Compound & Symmetry & System & Theory & LTC in the direction of easiest heat flow at 300 K from the phonon Boltzmann equation at the r2SCAN level [W/m-K] & Isotopically pure average lattice thermal conductivity at 300 K (r2SCAN, BTE) [W/m-K] & Four-phonon contribution to the total scattering rate of heat-carrying phonons at 300 K (BTE, r2SCAN) [%] & MFP below which phonons contribute 50% of κ_lat at 300 K (r²SCAN, BTE) [nm] & a-axis lattice thermal conductivity at 300 K (r2SCAN, phonon BTE) [W/m-K] & Phonon thermal conductivity along b at 300 K from r²SCAN Boltzmann transport calculations [W/m-K] \\
\hline
Zn3WN4 & P-43m & temperature: 300 & r²SCAN & 42.04 & 48.45 & 8.2 & 158.6 & 42.04 & 42.04 \\
CuAu2TaTe4 & P-42m & temperature: 300 & r²SCAN & 2.33 & 2.22 & 13.0 & 137.7 & 2.16 & 2.16 \\
Mo₂Se₃S & No. 187 & temperature: 300 & r²SCAN+rVV10 & 57.58 & 43.68 & 1.5 & 139.9 & 57.58 & 57.58 \\
MgZn₃O₄ & No. 221 & temperature: 300 & r²SCAN & 13.03 & 13.20 & 13.0 & 203.0 & 13.03 & 13.03 \\
MgZr₄N₆ & No. 12 & temperature: 300 & r²SCAN & 13.83 & 9.68 & 7.2 & 52.8 & 7.42 & 13.83 \\
Na2In2Bi2Sb5As & P21/m & temperature: 300 & r²SCAN & 1.57 & 0.78 & 17.3 & 13.8 & 0.37 & 1.57 \\
AgAuGa2Te4 & I-4 & temperature: 300 & r²SCAN+rVV10 & 0.58 & 0.56 & 33.8 & 6.9 & 0.58 & 0.58 \\
Cs2CuNbTe4 & Fddd & temperature: 300 & r²SCAN & 0.75 & 0.41 & 17.0 & 7.4 & 0.75 & 0.30 \\